PBEsol ΔSCF on r2SCAN+rVV10 geometries run on bare, unpassivated (100) TiN, surface Ti atom (bonded to 5 N, and to S of the adsorbate; level with the adsorbate-free surface's top heavy atom; one of 2 alike) beside reacted SF4 (split into FS (on Ti) and 3 × F (on Ti)), coverage = 0.86/nm2 (remark: its lab check passed, but had no case like this; other products may be lower) finished: core-level Ti 2p3/2 binding-energy shift (relative to the substrate's own line) = 0.18 eV